NaMnBi [P4/nmm], Ge(Bi) center, site fraction 1/8 by r2SCAN -> ΔE_sub 0.8 eV
CrPt4PdP [P4/mmm], Ga substituting for Pt, 1 in 16 by r2SCAN -> ΔE_sub 0.1 eV
NpCo2 [Fd-3m], Au substituting for Co, 1 in 16 by PBEsol (remark: doubtful) -> ΔE_sub 0.9 eV
2H-CrS2, Bi(Cr) center, site fraction 1/8 by r2SCAN+rVV10 (remark: doubtful) -> ΔE_sub 4.3 eV
Mg2Cd3HgS6 [Cm], Sb(S) center (next to 3 Cd and 1 Mg), site fraction 1/18 by r2SCAN+rVV10 (remark: doubtful: it includes the strain energy of another functional's geometry) -> ΔE_sub 3.3 eV
Ba6PtNi [P-31c], Co(Pt) center, site fraction 1/4 by HSE06 (remark: doubtful: it includes the strain energy of another functional's geometry) -> ΔE_sub 4.0 eV
Pt2In3 [P-3m1], Na(In) center (6-fold site), site fraction 1/18 by PBEsol (remark: doubtful) -> ΔE_sub 0.4 eV
ScOCl, Br(Cl) center in a sheet, site fraction 1/8 by rSCAN (remark: doubtful: it includes the strain energy of another functional's geometry) -> ΔE_sub 0.4 eV
SrCaSi4 [I-4m2], Mg substituting for Ca, 1 in 5 by PBEsol -> ΔE_sub 2.0 eV
NaScAg2Cl6 [R3], Hg(Ag) center (site 2 of 2), site fraction 1/8 by HSE06 -> ΔE_sub 1.0 eV
Mo4C3Si [Pmm2], Ga(Si) center, site fraction 1/4 by MS-PBEl (remark: doubtful: it includes the strain energy of another functional's geometry) -> ΔE_sub 1.2 eV
Nb5Sn [C2/m], Al(Sn) center, site fraction 1/4 by PET-OMat-S (machine-learned potential) -> ΔE_sub -0.1 eV
B8 AlAs, N(As) center, site fraction 1/24 by PBEsol -> ΔE_sub 0.0 eV
La3CSb [P63/mmc], Bi substituting for Sb, 1 in 6 by r2SCAN -> ΔE_sub 0.4 eV
Sc4Al3N7 [Cm], O(N) center (site 4 of 7), site fraction 1/21 by MACE-MPA-0 (machine-learned potential) -> ΔE_sub -3.3 eV
ordered Ta0.4Nb0.6Ru [P2/m], Hf(Ta) center, site fraction 1/6 by HSE06 (remark: doubtful: the cell isn't fully relaxed) -> ΔE_sub -0.4 eV
LiScPdSn [F-43m], Tl(Sn) center, site fraction 1/8 by MACE-MPA-0 (machine-learned potential) -> ΔE_sub 1.1 eV
cubic ZrC, Mn(Zr) center, site fraction 1/16 by PBEsol -> ΔE_sub 3.9 eV
MnPtSe4 [C2/m], Cr(Mn) center, site fraction 1/6 by r2SCAN+rVV10 (remark: not the ground state) -> ΔE_sub -0.1 eV
LaCu4In [F-43m], Ba(La) center, site fraction 1/4 by optPBE-vdW -> ΔE_sub 1.3 eV
Ti2Pd3 [C2/m], In substituting for Ti, 1 in 12 by PET-OMat-S (machine-learned potential) -> ΔE_sub 0.1 eV
BaCaNi4Ge2 [P-6m2], Cu(Ni) center (6-fold site), site fraction 1/16 by PBEsol -> ΔE_sub 0.2 eV
BaCuSn [P63/mmc], Au substituting for Cu, 1 in 8 by r2SCAN -> ΔE_sub -1.0 eV
Hf2Ni12P7 [P-6], Ti substituting for Hf (15-fold site), 1 in 4 by r2SCAN+SOC -> ΔE_sub 0.4 eV